crystal; space group; functional; electron effective mass for density of states calculations [m_0]; conduction-band effective DOS at 300 K [per cm³]; energy separation to the next conduction band of the same spin [eV]; hole mass [m_0]; mh* (DOS) [m_0]; Nv at 300 K [per cm³]
K₂Mn₂(P₂O₇)F₂; Pbcn, orthorhombic; r²SCAN+U; 0.52; 9.3e+18; 0.93; 12; 9.9; 7.8e+20